PbCa₂Cl₆ (space group P-31m), (0001)-plane biaxial strain: -0.75% by SOGGA11-X → calculated direct band gap 6.700 eV
Sn₄V (space group I-42m), +1% [100] uniaxial strain by DFT (PBEsol) → magnetization M 0.00 Bohr magnetons per atom
NiAs-type scandium monotelluride, uniaxial strain ∥ [11-20]: -2.4%, transverse dimensions constant by MS2 → calculated band gap 0.00 eV
Mn3Al2Ge (space group Cmmm) by DFT (LDA) → magnetization M 1.13 Bohr magnetons per atom
Ga4AlP2As3 (space group Imm2), +1.2% biaxial strain in the (010) plane by DFT (r2SCAN) (remark: doubtful) → absorption index k at 589 nm 0.183
TiZr₂Ge₆ (space group C222) by DFT (r2SCAN) → formation enthalpy -0.46 eV/atom
Ni₂Co₃Pd₂ (space group R3m), (11-20)-plane biaxial strain: -3% by DFT (PBEsol) → magnetization M 1.03 Bohr magnetons per atom
MgHg₂SSe₂ (space group P-3m1) by DFT (PBEsol) → min. optical phonon freq. at Γ (imag. as negative) -75.96 1/cm